DFT results

Crystal, Space group, Case, Functional, Remark, Result
HfIr3B4, P63/m, geometry optimized at the r²SCAN level, r2SCAN + SOC, -, average Fermi velocity 3.39 ×10⁵ m/s
amorphous In-Ga-Zn oxide (In:Ga:Zn = 2:2:1), -, "Ga atom (neighbours O at 1.82, 1.84, 1.85 and 1.86 Å; nearest metal Zn at 2.75 Å), defect-free, quenched sample 6", r²SCAN, not checked against measurements; a learned potential made the glass, initial-state Ga 1s core-level shift (CLS) from the mean Ga binding energy in the defect-free film 0.24 eV
4H-silicon carbide, P63mc, "Sb substituting for Si (Sb_{Si}), 4H, hexagonal silicon site, +1 charge state, defect density 1e20 cm⁻³, electron-phonon scattering neglected, isotropic average", PBEsol (partly with r2SCAN force constants) + T-matrix and Boltzmann transport, "the same calculation in r2SCAN missed its lab check on dopants that give free carriers; the defect's scattering is probably a little low; from a small supercell, whose images affect the defect strongly", "lattice thermal conductivity suppression (1 − κL/κL,0) at 300 K 63 %; Δ(1/κ) at 300 K 4.0 m K/kW"
anatase modification of TiO2, -, "epitaxial (112) film at +3% misfit strain, C2/c symmetry, axes referred to the undistorted anatase cell, a ≤ b", PBEsol, the same calculation in PBEsol on the r2SCAN+rVV10 structure missed its lab check, aa component of the electronic dielectric tensor 6.87; electronic dielectric constant ε∞ along b 6.87; cc component of the high-frequency dielectric tensor ε∞ 6.39
a-InGaZnO (In:Ga:Zn = 5:1:6), -, "O atom (bonded to 2 In and 2 Zn at 2.00 to 2.21 Å), melt-quench model no. 3, without defects", r²SCAN, such values missed their lab check; a learned potential made the glass, ¹⁷O quadrupolar coupling constant C_Q 3.27 MHz; EFG asymmetry parameter η 0.41
bare m-ZrO2(-111) surface, -, "top Zr atom (originally bonded to 6 O) carrying 2 Me2amd (the surface has 2 H on its O atoms; Me2amd = N,N'-dimethylacetamidinate), surface unit cell of 1.33 nm²", r2SCAN+rVV10, a state may be metastable, Bader atomic charge of Zr 2.66 e; total net charge on the ligands (Bader) -1.30 e; outward displacement of the Zr atom 0.05 Å; shortest bond distance from the Zr atom to the surface 2.09 Å; no. of Zr-surface bonds left 5
"wurtzite ZnO(0001) hydroxylated with 5.6 bridging OH per nm², after adsorption of 3.7 HF per nm²", -, surface unit cell of 1.08 nm², r2SCAN+rVV10, "a rebuilt layer, which a real surface needn't reach; the polar slab has an unscreened field", "change in vacuum level on surface modification, aligned to the potential in the slab interior 2.36 eV"
adsorbed cyclo-CH2CH2CH2CH2CH2 on the (110) surface of molybdenum, -, -, rev-vdW-DF2, this method missed its lab check, adsorption energy E_ads (negative = bound) -0.56 eV; formation energy relative to CH4(g) and H2(g) 2.89 eV
Rh (rhodium), Fm-3m, "V_Rh at an edge dislocation with Burgers vector 1/2⟨110⟩, Burgers vector b = 1/2⟨110⟩, ξ = ⟨112⟩, glide on (111), linear defect density of 1 per 9.3 Å", r2SCAN on PBEsol geometries, this method missed its lab check in other metals, "defect–dislocation binding energy, positive for attraction 0.76 eV"
Pt2Al3, P-3m1, "randomly placed Al atoms on Pt sites, 6.0 per 100 lattice sites, or 15% of the Pt sites, atoms at rest, averaged over directions", LDA + Kubo-Greenwood on PBEsol geometries, not checked against measurements, residual resistivity ρ0 74.8 micro-ohm cm; residual resistivity per unit defect concentration 12 μΩ cm per % of sites
the gas-phase abstraction RhH(CO)4 + CH3 → Rh(CO)4 + CH4, -, -, transition-state theory with Eckart tunneling on ωB97M-V//ωB97X-D3(BJ), "not checked against measurements; overstated, as the saddle lies below the reactants", "log10 k at 100 °C (high-pressure limit, k in cm³ molecule⁻¹ s⁻¹) -12.7; log10 k at 200 °C (high-pressure limit, k in cm³ molecule⁻¹ s⁻¹) -12.6; log10 k at 300 °C (high-pressure limit, k in cm³ molecule⁻¹ s⁻¹) -12.5; log10 k at 400 °C (high-pressure limit, k in cm³ molecule⁻¹ s⁻¹) -12.5"
free-standing (100) slab of antipolar orthorhombic (Pbca) ZrO2 with 6 cation layers, -, "orientation given for a 10.1 × 5.3 × 5.1 Å bulk cell, 1×2 slab cell, adsorbate-free", r2SCAN+rVV10, the same calculation in HSE06 missed its lab check; the k-mesh can miss a band edge, ionization energy (IE) from the bulk VBM to the mean vacuum level of the two faces 7.77 eV
LuPtGe, Pnma, "r2SCAN structure, axes b < a < c", LAK, -, average Fermi velocity 6.60 ×10⁵ m/s
"CH2NH* on TiSi2(131) (C54 phase, Si/Ti termination, cell with a < b < c)", -, -, r2SCAN+rVV10//rev-vdW-DF2, the same calculation in rev-vdW-DF2 missed its lab check, "adsorption energy E_ads (negative = bound) -2.44 eV; formation energy E_f with respect to gaseous CH4, NH3 and H2 0.24 eV"
decomposition of chemisorbed or physisorbed COH to surface-bound CO and H on Al/Sc-terminated Al3Sc(111), -, -, harmonic transition-state theory on optB88-vdW//rev-vdW-DF2, the same calculation in rev-vdW-DF2 missed its lab check on barriers, "decadic logarithm of the forward rate coefficient in s⁻¹ at 200 °C 8.5; decadic logarithm of the forward rate coefficient in s⁻¹ at 300 °C 9.3; decadic logarithm of the forward rate coefficient in s⁻¹ at 400 °C 9.9; log10 of the reverse rate constant in s⁻¹ at 300 °C, per site at unit coverages -2.1"
bare (110) face of NiAl, -, "Si atom (bonded to F and 3 C) of intact adsorbed SiMe3F, surface coverage 1.08 nm⁻²", r2SCAN on r2SCAN+rVV10 geometries, -, atoms-in-molecules (AIM) charge on Si in the ground state 2.89 e